DFT results

Q: What does LAK give for SnZn₃O₄ (P3m1, #156) (remark: doubtful: it includes the strain energy of another functional's geometry)?
A: The enthalpy of formation is -1.54 eV atom⁻¹.

Task: estimate the revTPSS result for SrCaSn2O6 (P4/mmm) (remark: doubtful: it includes the strain energy of another functional's geometry).
Answer: enthalpy of formation -2.19 eV atom⁻¹

Q: What does PBE+D3 give for SrAuSi₃ (I4mm, #107)?
A: The enthalpy of formation is -0.40 eV atom⁻¹.

Task: estimate the SevenNet-l3i5 (machine-learned potential) result for ordered PbS₀.₆Te₀.₄ (R3̄m, #166).
Answer: enthalpy of formation -0.48 eV atom⁻¹

Q: What does revPBE give for Mg₃Ti₂O₇ (Cmc2₁, #36) (remark: doubtful: it includes the strain energy of another functional's geometry)?
A: The enthalpy of formation is -2.66 eV atom⁻¹.

Q: What does r2SCAN+rVV10 give for Ba₂BiTaO₆ (Amm2, #38)?
A: The enthalpy of formation is -2.70 eV atom⁻¹.

Task: estimate the PBE+U result for Gd5Fe2B6 (R-3m).
Answer: enthalpy of formation -0.43 eV atom⁻¹

Task: estimate the LDA result for 2H-WSSe (P6₃mc, #186) (remark: doubtful: it includes the strain energy of another functional's geometry).
Answer: enthalpy of formation -0.80 eV atom⁻¹